First-principles data

compound	symmetry	case	theory	work function Φ [eV]
MnPdGe	P-62m	(11-21) surface, ending in PdGe over Mn	DFT (r2SCAN)	4.67
rutile palladium dioxide (310) surface	-	outermost layer O, subsurface a half-occupied layer of Pd, O, O, O and 2 Pd	DFT (r2SCAN)	7.04
rhombohedral ordered Sc2ZnIn0.5Ga0.5 (0001) surface	R-3m	outermost layer a half-occupied layer of Zn, subsurface Sc	DFT (r2SCAN)	3.67
monoclinic Hf2TiPd4As4 (001) surface	Pm	outermost layer As, subsurface Pd, Pd, As and Ti	DFT (r2SCAN)	5.15
cubic Mo2Cu3Ga8 (110) surface	I-43d	outermost layer Mo, subsurface CuGa2	DFT (r2SCAN)	4.46
hexagonal CaZnSi (10-10) surface	P6_3/mmc	outermost layer 2 Ca, subsurface ZnSi	DFT (r2SCAN)	2.56
orthorhombic Ba7Ga4Sb9 (100) surface	Pmmn	outermost layer Ga, subsurface Ba3Ga2Sb5	r2SCAN+rVV10	3.93
C15 ScCo2 (110) surface	-	outermost layer a half-occupied layer of Co, subsurface ScCo	DFT (r2SCAN)	3.89